Calculated properties

PET-OMat-S (machine-learned potential) run on monoclinic V3WO8 (P2/m) (remark: doubtful: it relaxed to a cell whose proportions differ from the given one's by over 8%) finished: shear modulus (Hill average) = 99.72 GPa, Young's modulus (Hill average) = 255.4 GPa, Poisson's ratio (Hill average) = 0.281, longitudinal speed of sound in a polycrystal = 7.449 km/s, transverse speed of sound in a polycrystal = 4.112 km/s, elastic Debye temperature = 615.2 K